First-principles data

* low-density a-InGaZnO4 (ρ = 4.75 g/cm³), Zn atom (with a share of the trapped electrons; neighbours O at 1.91, 2.00 and 2.12 Å; nearest metal In at 2.63 Å; 4.03 Å from the defect) at interstitial H (charge -1; as a hydroxyl; nearest metals Zn at 2.4 Å, In at 2.7 Å, Ga at 3.0 Å, Zn at 3.4 Å and Zn at 4.0 Å): LAK on r2SCAN geometries (remark: such values missed their lab check; a learned potential made the glass; metals trap two of the electrons, and in HSE06 such forms are almost never as stable as charge +1; includes a lasting rearrangement of the glass) C_Q(⁶⁷Zn) -19.1 MHz, η_Q 0.79